Relaxed structures from a DFT study of interstitial O near the interface of amorphous SiO2 on amorphous InGaZnO4 (model 2)

They can include metastable forms and reference structures, such as a clean host or a free molecule. Learned potentials proposed many of the starting structures, and made any amorphous part.

A periodic cell (Ga20In20O151Si35Zn20, charge +2, net moment 2 μB), relaxed in r2SCAN:
246
Lattice="11 0 0 0 11 0 0 0 26.7144" pbc="T T T"
In 0.034 9.003 0.015
O 7.038 1.471 0.133
In 8.44 5.851 0.078
Zn 9.066 1.141 0.22
O 3.538 8.957 0.163
O 7.299 3.961 0.504
Zn 10.643 3.554 0.594
O 6.685 6.912 0.736
Zn 5.915 0.175 0.875
O 6.813 9.483 0.87
O 9.774 10.517 0.964
Ga 2.612 10.461 1.079
Zn 2.649 7.474 1.222
O 9.744 7.744 1.217
Zn 2.027 2.505 1.424
O 4.291 0.001 1.761
O 9.591 2.398 1.821
O 3.911 6.112 1.777
O 1.439 9.186 1.798
O 1.061 4.066 2.025
O 9.101 5.311 2.106
O 1.721 0.825 2.171
In 8.514 9.161 2.187
Zn 10.655 0.648 2.41
Zn 10.694 6.579 2.386
O 4.764 2.914 2.455
O 3.594 3.341 2.463
In 7.899 3.456 2.536
In 5.718 6.665 2.574
O 1.478 6.894 2.929
O 6.809 1.938 3.423
In 2.813 5.378 3.406
O 7.49 7.633 3.431
Ga 4.632 10.306 3.465
O 9.146 10.665 3.523
O 6.735 5.069 3.632
Ga 1.657 8.646 3.633
In 10.99 3.584 3.747
O 3.553 8.828 3.732
Ga 8.477 5.969 3.849
O 6.446 10.18 3.756
O 0.207 1.624 4.202
Ga 7.65 0.532 4.251
Zn 1.993 0.848 4.3
O 9.107 4.053 4.418
O 4.465 6.395 4.428
O 10.066 6.713 4.427
O 3.946 0.66 4.516
Zn 5.325 2.167 4.665
O 0.99 10.056 4.652
O 1.563 4.579 4.976
Zn 6.896 8.651 5.114
Zn 10.205 0.133 5.182
O 4.37 3.787 5.171
Ga 5.695 5.194 5.311
O 1.781 7.773 5.538
Ga 3.717 7.817 5.513
O 8.632 1.286 5.651
O 5.065 9.073 5.997
Ga 2.744 3.588 6.108
O 6.658 6.745 6.099
O 8.251 9.593 6.129
In 0.165 6.384 6.184
O 6.015 1.21 6.321
O 2.363 1.774 6.27
In 9.006 3.241 6.414
O 6.898 4.206 6.43
Ga 1.096 9.468 6.493
In 4.27 0.071 6.598
O 3.995 6.704 7.032
O 0.006 10.968 6.966
O 9.478 5.289 7.102
Zn 7.837 0.386 7.271
O 10.918 3.063 7.348
Ga 7.681 5.785 7.334
O 2.704 9.82 7.29
Ga 0.879 1.503 7.434
O 10.837 8.312 7.44
Zn 6.218 2.731 7.547
Zn 5.595 7.769 7.512
Ga 9.007 8.849 7.605
O 2.937 4.12 7.83
O 8.082 2.279 8.144
O 1.055 6.052 8.159
Ga 2.972 5.973 8.356
O 8.166 7.393 8.35
O 4.392 0.61 8.659
Zn 10.995 4.47 8.732
O 8.344 10.145 8.793
Zn 3.345 2.523 8.899
O 1.671 1.47 9.081
O 7.14 5.241 9.074
O 5.401 8.736 9.08
O 5.375 3.05 9.187
In 3.522 9.696 9.235
Ga 0.643 7.822 9.254
O 2.542 7.727 9.534
O 4.124 5.75 9.834
Ga 8.671 6.176 9.828
Ga 8.598 2.679 9.866
Ga 5.63 4.681 9.999
O 0.494 9.583 10.039
Zn 9.811 10.579 10.038
O 9.992 1.51 10.12
O 9.457 4.388 10.147
O 10.292 7.072 10.223
In 6.993 8.956 10.356
Ga 0.713 1.994 10.541
In 5.153 1.303 10.583
O 1.002 3.84 10.793
O 3.553 2.604 10.891
O 7.363 2.146 11.141
O 3.482 10.598 11.113
Ga 3.675 7.074 11.163
O 7.849 7.122 11.193
O 6.074 10.612 11.372
O 8.714 9.749 11.531
Ga 2.679 3.947 11.687
O 5.87 4.748 11.812
In 1.538 10.12 11.774
Zn 10.534 4.651 11.925
O 5.274 7.866 11.893
O 0.888 1.107 12.12
O 2.956 5.698 12.27
In 9.626 7.966 12.27
O 2.67 8.27 12.269
In 7.611 0.4 12.488
Zn 6.926 3.39 12.703
O 10.779 6.315 12.792
In 6.67 6.421 12.817
In 4.357 9.618 12.842
Zn 1.451 7.056 13.219
O 0.284 9.049 13.327
O 2.533 3.438 13.447
O 6.125 1.839 13.47
O 8.089 4.763 13.5
O 10.333 3.489 13.604
O 9.014 0.784 13.835
O 8.153 7.598 13.841
O 2.423 10.47 13.819
In 0.918 2.104 13.925
O 5.6 10.482 14.223
In 3.443 5.069 14.306
O 5.258 6.214 14.433
Si 1.114 9.85 14.516
Si 9.166 4.13 14.572
Si 5.585 1.007 14.773
O 0.154 0.078 15.009
Si 9.508 0.029 15.147
O 2.145 6.518 15.092
O 4.123 1.539 15.238
O 8.899 9.559 15.304
O 8.274 3.067 15.409
Si 8.152 8.143 15.369
O 4.008 8.243 15.607
O 9.844 5.064 15.727
Si 5.278 7.236 15.732
O 1.614 2.476 15.762
O 6.591 8.132 15.82
O 1.411 8.918 15.789
O 6.586 1.198 16.045
Si 2.507 7.775 16.08
Si 3.14 2.408 16.166
O 3.853 3.982 16.179
O 9.18 0.84 16.491
Si 7.973 1.908 16.494
O 8.919 7.307 16.496
O 5.047 6.23 16.976
Si 9.392 5.88 17.064
Si 4.617 4.75 17.456
O 3.158 1.932 17.694
O 2.554 7.522 17.656
O 8.181 5.136 17.834
O 5.891 3.906 17.884
O 7.981 2.487 17.995
O 10.543 6.157 18.161
O 0.735 0.766 18.428
Si 7.392 3.895 18.498
O 3.595 4.833 18.674
Si 2.002 1.759 18.807
Si 2.557 7.917 19.23
O 1.376 3.178 19.261
O 9.852 9.761 19.268
O 2.97 9.452 19.499
Si 10.836 0.041 19.582
Si 10.831 6.541 19.719
O 1.099 7.532 19.785
O 2.869 1.082 20.001
O 7.407 3.961 20.105
O 3.616 7.033 20.052
Si 3.764 5.441 20.177
O 9.89 1.12 20.363
O 9.654 7.407 20.438
O 0.099 5.142 20.511
Si 9.261 8.971 20.604
Si 2.533 10.606 20.56
Si 1.229 3.985 20.655
O 5.227 5.216 20.747
O 0.934 10.513 20.667
O 7.667 9.025 20.967
O 2.623 4.719 21.056
Si 6.498 4.457 21.35
Si 9.351 0.57 21.797
O 0.934 2.86 21.783
O 9.782 9.958 21.848
O 7.729 0.515 21.907
O 3.168 10.493 22.018
O 5.935 3.19 22.183
Si 7.21 9.984 22.222
O 7.301 5.48 22.281
O 5.62 9.833 22.342
O 9.991 1.493 22.96
Si 4.392 10.602 23.036
Si 0.415 2.242 23.163
O 4.906 1.086 23.408
O 9.593 4.949 23.402
O 8.839 7.379 23.377
Si 8.248 5.866 23.523
Si 5.371 2.613 23.556
O 7.815 9.702 23.718
O 1.355 1.18 23.986
O 4.019 3.386 24.101
O 0.936 5.976 24.245
O 0.44 3.434 24.25
Si 8.871 8.657 24.365
O 3.88 9.938 24.419
Si 10.769 4.87 24.475
O 6.532 2.819 24.694
O 3.209 7.348 24.759
O 10.304 9.184 24.827
O 7.558 5.636 24.942
Si 2.06 6.359 25.339
O 5.581 8.305 25.421
Si 3.998 8.639 25.354
Si 1.248 1.237 25.602
Si 3.526 3.541 25.622
O 8.169 8.163 25.788
O 2.782 4.953 25.863
O 10.246 4.928 26.041
O 2.446 2.35 26.159
O 10.88 1.815 26.27
Si 6.435 2.932 26.306
O 1.601 10.799 26.25
Si 6.732 8.246 26.514
O 4.824 3.212 26.578
O 1.315 7.123 26.562

A periodic cell (Ga20In20O151Si35Zn20, charge +1, net moment 1 μB), relaxed in r2SCAN:
246
Lattice="11 0 0 0 11 0 0 0 26.7144" pbc="T T T"
O 7.232 1.205 0.041
In 0.006 9.01 0.033
In 8.434 5.753 0.073
O 3.504 9.035 0.125
Zn 9.187 1.052 0.182
O 4.431 3.798 0.184
O 5.056 2.452 0.256
O 7.4 3.798 0.479
Zn 10.739 3.497 0.6
O 6.723 6.822 0.741
Zn 5.919 0.116 0.901
O 6.75 9.379 0.937
O 9.816 10.46 1.022
Ga 2.575 10.506 1.105
Zn 2.645 7.541 1.202
O 9.74 7.706 1.228
Zn 2.395 2.565 1.674
O 3.94 6.24 1.692
O 9.63 2.343 1.819
O 1.462 9.175 1.822
O 4.282 10.984 1.788
O 1.028 4.07 2.003
O 9.078 5.279 2.098
O 1.68 0.856 2.179
In 8.515 9.114 2.2
Zn 10.713 6.508 2.358
Zn 10.648 0.655 2.455
In 7.963 3.411 2.558
In 5.719 6.622 2.586
O 1.491 6.823 2.926
O 3.476 3.282 3.037
In 2.833 5.227 3.187
O 6.633 1.949 3.255
O 7.478 7.608 3.454
Ga 4.596 10.226 3.46
O 9.043 10.703 3.501
O 6.762 5.022 3.64
Ga 1.656 8.573 3.635
O 3.561 8.73 3.72
In 0.081 3.534 3.773
Ga 8.489 5.946 3.839
O 6.395 10.157 3.801
Zn 4.86 2.385 3.959
Ga 7.517 0.591 4.137
Zn 1.933 0.814 4.263
O 0.128 1.573 4.307
O 9.16 3.994 4.399
O 4.447 6.224 4.418
O 10.074 6.68 4.417
O 3.925 0.616 4.482
O 0.957 9.995 4.633
O 1.552 4.59 5.067
Zn 6.91 8.651 5.142
Zn 10.03 0.048 5.215
Ga 5.739 5.109 5.327
O 1.803 7.744 5.544
Ga 3.733 7.686 5.459
O 8.393 1.267 5.628
O 4.604 3.59 5.572
O 5.016 9.017 5.98
Ga 2.801 3.568 6.1
In 0.269 6.279 6.109
O 6.663 6.711 6.115
O 8.349 9.542 6.112
O 2.385 1.733 6.274
In 9.024 3.186 6.387
O 7.046 4.203 6.423
In 4.145 0.054 6.502
Ga 1.07 9.435 6.466
O 6.001 0.938 6.845
O 10.964 10.947 6.94
O 3.995 6.658 7.041
O 9.559 5.265 7.102
Ga 7.753 5.777 7.325
O 2.64 9.853 7.326
Zn 7.826 0.33 7.362
Ga 0.891 1.454 7.414
Zn 6.19 2.786 7.435
O 10.899 2.991 7.354
O 10.877 8.28 7.449
Zn 5.585 7.736 7.489
Ga 9.066 8.803 7.602
O 2.86 4.087 7.855
O 8.098 2.266 8.14
O 1.075 6.049 8.175
Ga 2.978 5.922 8.362
O 8.21 7.364 8.354
O 4.384 0.629 8.621
Zn 10.951 4.482 8.629
O 8.389 10.081 8.813
Zn 3.333 2.539 8.911
O 5.439 8.731 9.05
O 1.679 1.438 9.078
O 5.398 3.062 9.136
O 7.19 5.221 9.073
Ga 0.665 7.784 9.233
In 3.549 9.637 9.203
O 2.571 7.703 9.552
Ga 8.629 2.674 9.839
O 4.156 5.728 9.831
Ga 8.713 6.155 9.832
Ga 5.672 4.674 9.981
O 0.515 9.55 10.037
Zn 9.844 10.552 10.05
O 9.506 4.368 10.146
O 9.998 1.485 10.156
O 10.325 7.054 10.238
In 7.029 8.931 10.337
In 5.252 1.349 10.533
Ga 0.723 1.984 10.537
O 3.614 2.579 10.891
O 1.052 3.802 10.855
O 7.386 2.143 11.129
O 3.503 10.579 11.05
Ga 3.699 7.057 11.154
O 7.881 7.104 11.193
O 6.099 10.619 11.326
O 8.733 9.726 11.544
Ga 2.735 3.913 11.7
In 1.57 10.108 11.747
O 5.912 4.738 11.802
Zn 10.598 4.669 11.923
O 5.31 7.861 11.865
O 0.924 1.092 12.117
O 2.992 5.679 12.269
In 9.668 7.938 12.264
O 2.713 8.261 12.277
In 7.635 0.379 12.474
Zn 6.97 3.387 12.7
In 6.703 6.415 12.809
In 4.394 9.626 12.787
O 10.793 6.299 12.856
Zn 1.475 7.047 13.204
O 0.318 9.059 13.307
O 6.17 1.839 13.474
O 2.611 3.414 13.466
O 8.11 4.75 13.538
O 10.362 3.47 13.623
O 8.175 7.598 13.844
O 2.462 10.477 13.799
O 9.003 0.741 13.862
In 0.964 2.101 13.914
O 5.635 10.477 14.184
In 3.48 5.077 14.3
O 5.287 6.236 14.425
Si 1.151 9.856 14.491
Si 9.2 4.112 14.593
Si 5.626 0.993 14.762
O 0.187 0.078 14.998
O 2.183 6.513 15.1
Si 9.543 0 15.161
O 4.168 1.521 15.245
O 8.312 3.048 15.44
Si 8.178 8.124 15.375
O 8.982 9.512 15.35
O 4.035 8.253 15.62
Si 5.309 7.253 15.725
O 1.658 2.464 15.759
O 9.877 5.031 15.765
O 6.61 8.166 15.811
O 1.441 8.922 15.767
O 6.623 1.161 16.041
Si 2.533 7.781 16.073
Si 3.186 2.405 16.157
O 3.907 3.978 16.169
O 9.214 0.813 16.508
Si 8.002 1.877 16.506
O 8.872 7.244 16.516
O 5.099 6.233 16.965
Si 9.413 5.847 17.094
Si 4.661 4.755 17.445
O 3.201 1.945 17.693
O 2.565 7.542 17.653
O 5.926 3.911 17.897
O 8.255 5.074 17.921
O 7.977 2.436 18.019
O 10.572 6.192 18.167
O 0.764 0.794 18.416
Si 7.414 3.848 18.544
O 3.62 4.856 18.647
Si 2.035 1.782 18.797
O 1.412 3.208 19.237
Si 2.581 7.941 19.223
O 9.875 9.794 19.259
O 2.996 9.476 19.493
Si 10.86 0.071 19.568
Si 10.858 6.568 19.726
O 1.131 7.553 19.797
O 2.89 1.102 20
O 3.65 7.059 20.032
Si 3.791 5.466 20.148
O 7.387 3.886 20.156
O 9.927 1.153 20.358
O 9.685 7.444 20.443
O 0.125 5.161 20.509
Si 1.261 4.005 20.638
Si 9.29 9.01 20.602
O 0.953 10.527 20.646
Si 2.551 10.625 20.557
O 5.255 5.236 20.706
O 7.693 9.082 20.943
O 2.652 4.75 21.034
Si 6.494 4.48 21.377
O 0.991 2.861 21.749
Si 9.403 0.61 21.804
O 9.812 9.993 21.846
O 7.782 0.569 21.918
O 3.158 10.498 22.025
O 7.308 5.543 22.249
Si 7.231 10.042 22.197
O 5.88 3.304 22.296
O 5.635 9.953 22.262
O 10.056 1.538 22.954
Si 4.403 10.662 23.014
Si 0.481 2.292 23.158
O 4.838 1.169 23.374
O 9.541 4.911 23.402
O 8.857 7.387 23.399
Si 8.235 5.885 23.524
Si 5.314 2.67 23.645
O 7.785 9.7 23.69
O 1.417 1.249 24.002
O 0.537 3.545 24.177
O 0.765 6.147 24.197
O 3.99 3.428 24.25
Si 8.841 8.677 24.381
O 3.985 9.98 24.41
Si 10.74 4.908 24.457
O 3.103 7.469 24.686
O 6.489 2.796 24.769
O 10.254 9.249 24.844
O 7.535 5.65 24.933
Si 1.919 6.524 25.261
Si 3.983 8.676 25.345
O 5.528 8.204 25.466
Si 1.239 1.281 25.622
Si 3.297 3.688 25.669
O 2.546 5.089 25.766
O 8.128 8.191 25.789
O 10.254 4.891 26.03
O 10.808 1.841 26.139
O 2.352 2.432 26.224
O 1.578 10.846 26.265
Si 6.611 2.672 26.365
O 1.257 7.249 26.54
Si 6.705 8.169 26.542

A periodic cell (Ga20In20O151Si35Zn20, charge +1, net moment 1 μB), relaxed in r2SCAN:
246
Lattice="11 0 0 0 11 0 0 0 26.7144" pbc="T T T"
In 0.015 9.005 0.019
O 6.986 1.451 0.115
In 8.428 5.833 0.083
Zn 9.029 1.119 0.186
O 3.529 9.016 0.151
O 7.261 3.962 0.521
Zn 10.677 3.508 0.61
O 6.692 6.914 0.738
Zn 5.865 0.173 0.889
O 6.772 9.482 0.877
O 9.736 10.495 0.942
Ga 2.554 10.505 1.089
Zn 2.668 7.532 1.23
O 9.731 7.727 1.206
Zn 2.215 2.571 1.566
O 3.926 6.157 1.725
O 4.239 0.031 1.785
O 9.53 2.351 1.755
O 1.431 9.185 1.802
O 1.009 4.099 2.015
O 1.623 0.854 2.123
O 9.07 5.321 2.096
In 8.497 9.142 2.171
Zn 10.594 0.683 2.404
Zn 10.693 6.535 2.356
In 7.938 3.461 2.541
In 5.711 6.631 2.581
O 3.524 3.266 2.929
O 1.462 6.878 2.922
O 6.64 1.968 3.248
In 2.774 5.317 3.277
O 7.46 7.628 3.434
Ga 4.604 10.228 3.445
O 9.058 10.702 3.482
O 6.756 5.048 3.647
Ga 1.645 8.623 3.632
O 3.562 8.731 3.667
O 6.412 10.164 3.743
Ga 8.489 5.975 3.846
In 0.147 3.56 3.854
O 2.522 2.824 3.977
Ga 7.535 0.596 4.105
Zn 4.941 2.311 4.095
Zn 1.915 0.85 4.222
O 0.044 1.575 4.28
O 9.177 4.028 4.383
O 4.426 6.245 4.428
O 10.048 6.75 4.421
O 3.972 0.597 4.497
O 0.975 10.046 4.633
O 1.493 4.776 5.144
Zn 6.908 8.67 5.122
Zn 10.029 0.075 5.211
Ga 5.742 5.135 5.331
O 4.604 3.628 5.505
Ga 3.721 7.72 5.468
O 1.802 7.797 5.53
O 8.366 1.277 5.615
Ga 2.773 3.529 6.005
O 5.014 9.037 5.952
In 0.24 6.343 6.127
O 6.658 6.723 6.11
O 8.335 9.556 6.108
O 2.389 1.692 6.349
In 9.016 3.197 6.363
O 7.038 4.212 6.428
In 4.117 0.072 6.525
Ga 1.07 9.463 6.468
O 5.982 0.963 6.846
O 10.941 10.948 6.95
O 3.988 6.694 7.047
O 9.548 5.278 7.101
Zn 7.807 0.335 7.348
O 10.899 3 7.321
Ga 7.745 5.789 7.328
O 2.64 9.84 7.341
Ga 0.872 1.451 7.443
O 10.875 8.287 7.442
Zn 6.214 2.795 7.468
Zn 5.584 7.763 7.479
Ga 9.062 8.82 7.597
O 2.879 4.077 7.773
O 8.109 2.277 8.131
O 1.076 6.061 8.199
Ga 2.974 5.888 8.327
O 8.206 7.379 8.346
O 4.368 0.642 8.635
Zn 10.93 4.494 8.602
O 8.384 10.097 8.806
Zn 3.315 2.55 8.878
O 5.443 8.764 9.035
O 1.658 1.448 9.102
O 5.393 3.07 9.146
O 7.168 5.246 9.074
Ga 0.669 7.791 9.247
In 3.545 9.649 9.221
O 2.57 7.733 9.573
Ga 8.619 2.69 9.838
O 4.119 5.718 9.822
Ga 8.7 6.174 9.83
Ga 5.651 4.687 9.981
O 0.507 9.564 10.038
Zn 9.839 10.567 10.044
O 9.494 4.387 10.13
O 9.986 1.501 10.159
O 10.311 7.075 10.239
In 7.022 8.954 10.333
In 5.22 1.362 10.55
Ga 0.707 2.003 10.554
O 3.586 2.6 10.869
O 1.035 3.821 10.86
O 7.376 2.165 11.128
Ga 3.67 7.07 11.144
O 3.497 10.6 11.065
O 7.867 7.124 11.188
O 6.092 10.635 11.325
O 8.726 9.745 11.539
Ga 2.721 3.933 11.693
O 5.888 4.754 11.802
O 5.287 7.871 11.849
In 1.559 10.121 11.752
Zn 10.586 4.695 11.913
O 0.907 1.101 12.126
O 2.972 5.698 12.266
In 9.654 7.956 12.263
O 2.7 8.277 12.288
In 7.631 0.403 12.463
Zn 6.955 3.404 12.697
In 6.684 6.434 12.8
In 4.381 9.631 12.796
O 10.776 6.317 12.856
Zn 1.457 7.065 13.211
O 0.305 9.072 13.314
O 6.148 1.851 13.461
O 2.607 3.426 13.459
O 8.099 4.769 13.523
O 10.351 3.489 13.607
O 8.154 7.615 13.838
O 2.452 10.49 13.805
O 9 0.762 13.85
In 0.951 2.122 13.912
O 5.619 10.489 14.187
In 3.47 5.093 14.294
O 5.277 6.25 14.424
Si 1.141 9.87 14.496
Si 9.19 4.13 14.576
Si 5.609 1.008 14.754
O 0.177 0.092 15
Si 9.533 0.017 15.149
O 2.173 6.527 15.098
O 4.152 1.538 15.24
O 8.96 9.534 15.335
O 8.299 3.064 15.419
Si 8.168 8.14 15.37
O 4.027 8.267 15.623
O 9.869 5.046 15.749
Si 5.299 7.263 15.728
O 1.641 2.486 15.756
O 6.605 8.169 15.822
O 1.434 8.936 15.773
O 6.61 1.182 16.029
Si 2.524 7.792 16.074
Si 3.169 2.422 16.151
O 3.888 3.994 16.166
O 9.201 0.83 16.495
Si 7.992 1.895 16.488
O 8.89 7.27 16.502
O 5.08 6.244 16.967
Si 9.411 5.864 17.078
Si 4.648 4.764 17.442
O 3.182 1.959 17.685
O 2.557 7.54 17.652
O 5.92 3.919 17.874
O 8.237 5.103 17.891
O 7.979 2.458 17.998
O 10.569 6.187 18.159
O 0.754 0.789 18.412
Si 7.409 3.869 18.516
O 3.621 4.848 18.657
Si 2.021 1.783 18.792
Si 2.575 7.935 19.223
O 1.393 3.199 19.252
O 9.87 9.783 19.255
O 2.992 9.47 19.49
Si 10.854 0.063 19.565
Si 10.852 6.561 19.72
O 1.124 7.547 19.796
O 2.887 1.101 19.984
O 3.643 7.051 20.034
O 7.39 3.907 20.125
Si 3.786 5.458 20.159
O 9.914 1.145 20.349
O 9.674 7.433 20.433
O 0.116 5.158 20.508
Si 2.551 10.627 20.547
Si 9.28 8.998 20.596
O 0.953 10.53 20.645
Si 1.249 4.001 20.652
O 5.248 5.234 20.731
O 2.644 4.742 21.039
O 7.686 9.06 20.953
Si 6.493 4.451 21.362
Si 9.379 0.597 21.787
O 0.969 2.872 21.777
O 9.805 9.985 21.834
O 7.757 0.549 21.891
O 3.18 10.52 22.004
O 5.884 3.221 22.217
Si 7.227 10.021 22.209
O 7.316 5.471 22.274
O 5.636 9.882 22.314
O 10.025 1.516 22.946
Si 4.4 10.623 23.03
Si 0.45 2.264 23.167
O 4.898 1.105 23.425
O 9.599 4.976 23.411
O 8.806 7.403 23.36
Si 8.247 5.881 23.524
Si 5.33 2.64 23.596
O 7.827 9.736 23.702
O 1.385 1.213 24.002
O 3.975 3.386 24.157
O 0.465 3.47 24.233
O 0.923 6.002 24.273
Si 8.859 8.671 24.363
O 3.886 9.931 24.391
Si 10.767 4.884 24.495
O 6.479 2.864 24.733
O 3.194 7.358 24.774
O 10.303 9.169 24.815
O 7.554 5.657 24.939
Si 2.048 6.375 25.37
O 5.565 8.296 25.422
Si 3.987 8.653 25.357
Si 1.22 1.254 25.623
Si 3.486 3.542 25.683
O 8.147 8.197 25.78
O 2.762 4.968 25.897
O 10.236 4.906 26.053
O 10.814 1.814 26.203
O 2.399 2.368 26.217
O 1.568 10.802 26.237
Si 6.388 2.928 26.351
Si 6.715 8.246 26.519
O 1.31 7.145 26.587
O 4.773 3.196 26.659

A periodic cell (Ga20In20O151Si35Zn20), relaxed in r2SCAN:
246
Lattice="11 0 0 0 11 0 0 0 26.7144" pbc="T T T"
In 0.061 9.015 0.024
Zn 9.066 1.13 0.144
In 8.451 5.885 0.08
O 3.549 9.016 0.148
O 7.298 3.998 0.429
Zn 10.779 3.511 0.561
O 6.748 7.021 0.752
O 6.845 9.614 0.897
O 9.783 10.509 0.927
Ga 2.632 10.492 1.083
Zn 2.694 7.526 1.232
O 9.769 7.734 1.216
Zn 6.107 0.44 1.283
Zn 2.425 2.53 1.676
O 3.976 6.189 1.678
O 4.295 0.026 1.809
O 9.625 2.404 1.761
O 1.474 9.166 1.798
O 1.079 4.047 1.997
O 1.659 0.835 2.098
O 9.081 5.305 2.076
In 8.516 9.148 2.188
Zn 10.612 0.687 2.345
In 7.902 3.425 2.435
Zn 10.722 6.519 2.351
In 5.737 6.635 2.567
O 6.724 1.739 2.802
O 3.635 3.296 2.896
O 1.506 6.798 2.923
In 2.861 5.195 3.189
O 7.497 7.587 3.452
Ga 4.582 10.219 3.472
O 9.041 10.711 3.475
O 6.733 5 3.616
Ga 1.635 8.553 3.616
In 0.03 3.556 3.717
O 3.531 8.718 3.698
O 6.393 10.104 3.73
Ga 8.481 5.918 3.822
Ga 7.497 0.619 4.143
Zn 1.889 0.738 4.141
Zn 4.764 2.342 4.051
O 0.181 1.597 4.217
O 9.112 3.992 4.351
O 4.441 6.274 4.397
O 10.071 6.662 4.396
O 3.763 0.528 4.501
O 0.894 9.959 4.608
Zn 10.127 0.08 5.118
O 1.505 4.586 5.059
Zn 6.858 8.656 5.101
O 6.168 1.562 5.166
Ga 5.694 5.133 5.313
O 1.771 7.745 5.538
Ga 3.705 7.711 5.451
O 8.62 1.258 5.6
O 4.471 3.722 5.583
O 4.971 9.055 5.982
In 0.243 6.28 6.092
O 6.62 6.73 6.117
O 8.234 9.557 6.137
Ga 2.718 3.617 6.172
O 2.394 1.775 6.389
In 8.998 3.197 6.35
O 7.014 4.225 6.406
Ga 1.037 9.423 6.458
In 4.055 0.114 6.551
O 5.957 1.116 6.551
O 10.956 10.941 6.922
O 3.949 6.677 7.039
O 9.521 5.269 7.083
Zn 7.923 0.366 7.255
Ga 7.714 5.788 7.312
O 2.593 9.825 7.335
Ga 0.851 1.449 7.434
O 10.857 2.988 7.371
O 10.82 8.286 7.44
Zn 6.171 2.868 7.486
Zn 5.54 7.77 7.475
Ga 9.01 8.809 7.587
O 2.77 4.111 7.938
O 8.036 2.254 8.119
O 1.031 6.079 8.168
Ga 2.944 5.956 8.377
O 8.176 7.364 8.358
O 4.355 0.589 8.634
Zn 10.935 4.491 8.613
O 8.355 10.106 8.795
Zn 3.273 2.486 8.9
O 1.601 1.411 9.115
O 7.154 5.206 9.068
O 5.395 8.698 9.081
O 5.334 3.065 9.151
Ga 0.623 7.792 9.222
In 3.522 9.667 9.209
O 2.532 7.714 9.564
Ga 8.577 2.684 9.817
O 4.138 5.758 9.835
Ga 8.675 6.154 9.822
Ga 5.628 4.677 9.986
O 0.476 9.546 10.049
Zn 9.819 10.555 10.02
O 9.47 4.37 10.129
O 9.927 1.489 10.184
O 10.292 7.05 10.239
In 7.009 8.95 10.316
In 5.173 1.299 10.505
Ga 0.656 1.987 10.555
O 3.561 2.56 10.896
O 1.003 3.8 10.873
O 7.335 2.164 11.111
O 3.484 10.566 11.095
Ga 3.665 7.072 11.156
O 7.845 7.112 11.181
O 6.085 10.615 11.341
O 8.714 9.733 11.529
Ga 2.697 3.903 11.692
O 5.864 4.744 11.81
In 1.543 10.108 11.75
Zn 10.553 4.68 11.91
O 5.267 7.856 11.901
O 0.872 1.084 12.129
In 9.639 7.944 12.244
O 2.95 5.675 12.256
O 2.67 8.256 12.293
In 7.643 0.417 12.424
Zn 6.921 3.388 12.688
In 6.673 6.423 12.798
In 4.366 9.621 12.812
O 10.745 6.299 12.86
Zn 1.433 7.034 13.19
O 0.278 9.063 13.313
O 6.169 1.823 13.478
O 2.584 3.414 13.467
O 8.082 4.751 13.517
O 10.335 3.47 13.614
O 8.988 0.757 13.846
O 8.148 7.602 13.836
O 2.428 10.48 13.813
In 0.938 2.103 13.913
O 5.579 10.469 14.227
In 3.464 5.083 14.275
O 5.277 6.218 14.435
Si 1.117 9.852 14.493
Si 9.172 4.118 14.572
Si 5.605 0.993 14.764
O 0.158 0.074 15.009
Si 9.514 0.013 15.146
O 2.157 6.505 15.084
O 4.154 1.554 15.237
O 8.928 9.537 15.336
O 8.278 3.062 15.425
Si 8.158 8.133 15.363
O 4.016 8.243 15.603
O 9.854 5.039 15.743
Si 5.291 7.245 15.724
O 1.63 2.465 15.761
O 6.597 8.15 15.824
O 1.417 8.913 15.766
O 6.598 1.168 16.049
Si 3.162 2.425 16.147
Si 2.511 7.77 16.052
O 3.866 4.004 16.167
O 9.193 0.83 16.493
Si 7.979 1.89 16.492
O 8.898 7.275 16.496
O 5.077 6.243 16.977
Si 9.4 5.862 17.068
Si 4.638 4.761 17.441
O 2.554 7.516 17.63
O 3.192 1.973 17.684
O 5.907 3.906 17.863
O 8.212 5.109 17.867
O 7.976 2.46 18.001
O 10.554 6.168 18.161
O 0.771 0.804 18.41
Si 7.398 3.872 18.504
O 3.627 4.855 18.668
Si 2.038 1.795 18.797
Si 2.568 7.944 19.191
O 1.417 3.211 19.266
O 9.886 9.796 19.251
O 2.989 9.483 19.429
Si 10.874 0.072 19.563
Si 10.855 6.566 19.713
O 1.114 7.571 19.762
O 2.909 1.105 19.98
O 3.628 7.074 20.025
O 7.392 3.93 20.11
Si 3.804 5.486 20.161
O 9.945 1.16 20.347
O 9.681 7.441 20.428
O 0.151 5.176 20.511
Si 2.575 10.621 20.521
Si 9.3 9.011 20.596
O 0.978 10.53 20.633
Si 1.28 4.014 20.667
O 5.284 5.312 20.708
O 7.709 9.082 20.958
O 2.678 4.755 21.051
Si 6.497 4.481 21.348
Si 9.41 0.613 21.788
O 0.999 2.886 21.788
O 9.838 10 21.824
O 7.786 0.571 21.875
O 3.226 10.469 21.96
O 5.824 3.25 22.146
Si 7.263 10.045 22.221
O 7.346 5.461 22.278
O 5.677 9.88 22.339
O 10.062 1.523 22.946
Si 4.417 10.618 23.019
Si 0.483 2.276 23.184
O 8.798 7.449 23.343
O 4.889 1.119 23.359
O 9.651 5.043 23.399
Si 5.313 2.657 23.542
Si 8.277 5.914 23.519
O 7.893 9.794 23.703
O 1.428 1.231 24.008
O 3.961 3.383 24.127
O 0.475 3.49 24.232
O 0.997 6.008 24.257
Si 8.897 8.703 24.369
O 3.881 9.934 24.37
Si 10.811 4.923 24.492
O 6.503 2.912 24.622
O 3.279 7.351 24.788
O 10.361 9.152 24.804
O 7.591 5.696 24.933
Si 2.115 6.376 25.369
O 5.624 8.395 25.437
Si 4.034 8.678 25.365
Si 1.275 1.256 25.638
Si 3.522 3.527 25.676
O 8.185 8.263 25.789
O 2.808 4.961 25.895
O 10.275 4.942 26.044
O 10.852 1.813 26.179
O 2.443 2.365 26.229
Si 6.458 2.937 26.249
O 1.611 10.799 26.24
O 4.845 3.172 26.584
O 1.352 7.147 26.569
Si 6.762 8.376 26.553
O 7.093 1.474 26.679
